Simulation summary

* clean ruthenium (0001) versus OH-terminated amorphous HfO2 (6.7 OH/nm²), initial uptake of HfCl4 after the inhibitor butylphosphonic acid (100 Pa; a full layer wherever it stays), p_precursor = 10 Pa: transition-state theory on optB88-vdW//r²SCAN+rVV10 (no better than guessing on published processes) (remark: r2SCAN+rVV10 missed its lab check on sticking probabilities; first steps on ideal surfaces, not a film's selectivity; one patch of a glass that a learned potential made; this approach missed its lab check on selectivity; uptake on HfO2 may be too high; uptake on Ru(0001) is rough) log10 of the uptake rate on Ru(0001) over that on HfO2 (150 °C) -18.9, log10 of the uptake rate on Ru(0001) over that on HfO2 (250 °C) -15.7